Formula & Symmetry & Case & Functional & Remark & Result & measured \\
\hline
RhSnTe & P2$_{1}$/c & - & SevenNet-l3i5 (machine-learned potential) & - & volume 23.2 Å³ per atom & - \\
HfNbGaC & Pm & - & PET-MAD-S 1.6 (machine-learned potential) & - & volume 15.2 Å³ per atom & - \\
VPtS$_{2}$Se$_{2}$ & Pm & - & HSE06+D3(BJ) & doubtful & calculated band gap 0.50 eV & - \\
Cs2LiCoF6 & P-3m1 & - & PBE0-1/3 & - & largest spin moment on one atom 3.335 μB & - \\
TeSe & Fm$\bar{3}$m & - & r2SCAN & - & density of states within about 0.2 eV of the Fermi level 0.520 states/eV per atom; mean Fermi velocity 16.24 10⁵ m/s; shear modulus (Hill average) 14.20 GPa; Young's modulus (Hill average) 39.67 GPa; energy relative to the P1 structure 158.5 meV/atom; Poisson's ratio (Hill average) 0.397 & - \\
wolframite-type InVO4 & P2/c & +2% biaxial strain in the (100) plane, other dimensions held & PBEsol & - & hole mass (harmonic mean over directions) 1.190 m_e; energy relative to the unstrained cell 9.200 meV/atom; mean in-plane stress, positive in tension 6.945 GPa & - \\
TaCu2 & I4/mmm & - & PBEsol & - & lowest optical phonon at the zone centre (negative if imaginary) 141.3 cm⁻¹ & - \\
MnCr$_{2}$O$_{8}$ & P$\bar{3}$ & ↑↑↓ & rev-vdW-DF2 & - & largest spin moment on one atom 2.485 μB; energy relative to the parallel start 1.857 meV per Mn atom & - \\
Na$_{5}$BiO$_{5}$ & C2/m & - & r2SCAN & - & calculated smallest direct gap 1.611 eV & - \\
BaZrPbO$_{5}$ & C2/c & - & N12-SX & - & calculated smallest direct gap 2.725 eV; median energy of the optical transitions 8.684 eV & - \\
CsCl-type CoSi & Pm-3m & spins alternating (110) planes & r2SCAN & - & calculated band gap 0.00 eV & - \\
strontium hexaboride & Pm$\bar{3}$m & - & AM05 & without LO-TO splitting & top optical phonon 1250 cm⁻¹ & - \\
InCl3 & - & sheet, on the lattice of InBr3 & HSE06 & - & mean electron mass 0.70 electron masses & - \\
ordered Ta$_{0.5}$Nb$_{0.5}$Mo$_{6}$ & R$\bar{3}$ & +1.5% equibiaxial strain in (0001), other strain components zero & HSE06 & - & calculated band gap 0.00 eV & - \\
Nb3FeCu & Fmmm & - & PET-OMat-S (machine-learned potential) & - & lowest optical phonon at the zone centre (negative if imaginary) 57.77 cm⁻¹ & - \\
Y3Co7Ir2 & R-3m & - & PBEsol & - & density 10.16 g/cm³; mean distance to the nearest neighbour 2.560 Å; lattice constant a 4.981 Å; lattice constant c 24.28 Å; mean distance from the Ir site to its 6 nearest neighbours 2.494 Å & - \\
FeNi$_{7}$B$_{4}$ & Cmm2 & - & HSE06 & doubtful; without LO-TO splitting & top optical phonon 531 cm⁻¹ & - \\
Ti$_{5}$Ru$_{6}$ & Immm & +1% (100) biaxial strain & v2-sregTM & - & density of states within about 0.4 eV of the Fermi level 0.698 states/eV per atom & - \\
KNa$_{2}$Au$_{3}$AsP & P1 & - & PET-OMat-S (machine-learned potential) & - & volume 24.5 Å³ per atom & - \\
VSnPtSe$_{6}$ & P3m1 & - & r²SCAN+rVV10 & doubtful: it includes the strain energy of another functional's geometry & energy of formation -0.54 eV per atom & - \\
HoBi$_{2}$O$_{4}$I & P4/mmm & - & mBEEF & doubtful: it includes the strain energy of another functional's geometry & energy of formation -2.03 eV per atom & - \\
SrBi$_{2}$O$_{6}$ & P$\bar{3}$1m & - & MS-PBEl & - & mean electron mass 0.42 electron masses & - \\
CaIr$_{2}$Pb$_{7}$ & I4/mmm & - & r2SCAN & - & density 11.87 g/cm³; mean distance to the nearest neighbour 2.976 Å; lattice constant a 4.778 Å; lattice constant c 22.98 Å; mean distance from the Pb site to its first shell of neighbours 3.185 Å & - \\
CoNiFeCu & Pmm2 & +3% equibiaxial strain in (001), other strain components zero & r2SCAN & - & net moment 1.35 μB per atom & - \\
ordered Mg$_{0.5}$Zn$_{0.5}$LaSn & Immm & - & PBEsol & - & volume 26.5 Å³ per atom & - \\
ordered AlP$_{0.2}$Sb$_{0.8}$ & I$\bar{4}$ & at 4.5 GPa & PBEsol & doubtful & mean electron mass 0.31 electron masses & - \\
Mg$_{4}$VO$_{5}$ & I4/m & FM configuration & r2SCAN & - & largest spin moment on one atom 2.513 μB & - \\
Ti$_{5}$ZnSi$_{2}$ & I4/mmm & - & BEEF-vdW & doubtful: it includes the strain energy of another functional's geometry & energy of formation -0.31 eV per atom & - \\
Rb$_{2}$FeSe$_{2}$ & Ibam & - & PBEsol & doubtful & hole mass (harmonic mean over directions) 1.611 m_e & - \\
RhTeBr & C2/m & - & RPA@r²SCAN & - & energy of formation -0.56 eV per atom & - \\
wurtzite cadmium telluride & P6$_{3}$mc & +2.4% shear deformation between [11$\bar{2}$0] and [1$\bar{1}$00] & HSE06 & - & mean electron mass 0.10 electron masses & unstrained CdTe (zincblende, F-43m): electron mass 0.096 m_e (298 K) \\
Sc$_{3}$FeN & Pm$\bar{3}$m & - & PBEsol+DMFT & - & largest lasting moment of a d shell in the paramagnet 1.787 μB; largest instantaneous moment of a d shell 2.376 μB; mass enhancement of the quasiparticles 3.042 & - \\